Calculated properties

reaction Mo(cyclo[CCHCHCHCHCH])* → Mo* + cyclo[CCHCHCHCHCH]* on Mo(321) precovered with 7.2 C per nm², supercell area of 1.11 nm² by harmonic transition-state theory on rev-vdW-DF2 (remark: this method missed its lab check on clean surfaces' barriers; the surface itself rearranges; the layer rearranges into a higher form than its reference, and a lower one may exist; the barrier may be far too high, as the path may not begin at the reactant's lowest pose) → log10 kf(200 °C) in s⁻¹ -3.2, log10 kf(300 °C) in s⁻¹ -0.2, log10 kf(400 °C) in s⁻¹ 1.9, log10 of the backward rate constant in site⁻¹ s⁻¹ at 300 °C and unit coverages -1.7